Computed values

[LDA] AlGaNP(11-20) surface [P3m1], slab thickness = 5.2 Å (remark: doubtful: it includes the strain energy of another functional's geometry): surface energy = 0.93 J m⁻²
[LDA] α-quartz silica(0001) surface, slab thickness = 7.3 Å (remark: doubtful: it includes the strain energy of another functional's geometry): surface energy = 2.50 J m⁻² [measured: SiO2 (quartz, P3121): mean surface energy 0.78 J/m² (powder)]
[PW91] rutile-type osmium dioxide(001) surface, slab thickness = 11.2 Å: surface energy = 2.06 J m⁻²
[PET-MAD-S 1.6 (machine-learned potential)] BaSrF4 [P4/nmm], (100) surface, 6.3 Å film: surface energy = 0.59 J m⁻²
[SevenNet-0 (machine-learned potential)] Al5Zn2(100) surface [C2/m], slab thickness = 4.7 Å: surface energy = 0.72 J m⁻²
[PET-OMat-S (machine-learned potential)] ordered PtGe0.5Si0.5(010) surface [Pmc2_1], slab thickness = 18.3 Å: surface energy = 1.50 J m⁻²
[WC] Co3Ga [P63/mmc], (0001) surface, 8.1 Å film (remark: doubtful: it includes the strain energy of another functional's geometry): surface energy = 2.12 J m⁻²
[PET-OMAD-S (machine-learned potential)] AlIn2AsSb2(11-20) surface [P3m1], slab thickness = 4.5 Å: surface energy = 0.39 J m⁻²